Simulation summary

1. Si(111) slab with a single Cl atom adsorbed on every top-layer atom, band of the Si-Cl stretch of Cl bonded to Si (mixed with the motion of the slab's own bonds; one mode per cell), 1.2 nm² cell: rev-vdW-DF2 ⟨d⟩ of the stretching bonds 2.077 Å
2. α-cristobalite SiO2(101) with 4.9 single silanols per nm², band of the O-H stretch of OH bonded to Si (2 modes per cell) at the reacting site before the step O-H* + Ru(EtCp)(dmpd) → O-Ru(EtCp)* + Hdmpd (dmpd = 2,4-dimethylpentadienyl), 1.6 nm² cell: r2SCAN+rVV10 ⟨d⟩ of the stretching bonds 0.964 Å, interatomic force constant along the bond axis, from the Cartesian Hessian 48.9 eV/Å²
3. β-Si₃N₄(0001) with NH₂ and NH coverages of 6.0 and 6.0 nm⁻², band of the symmetric C-H stretch of CH3 bonded to C (3 modes per cell) at the reacting site after the step N-H* + Hf(NEtMe)4 → N-Hf(NEtMe)3* + HNEtMe, 1.5 nm² cell: PBEsol (remark: the product may have lower forms) ⟨d⟩ of the stretching bonds 1.104 Å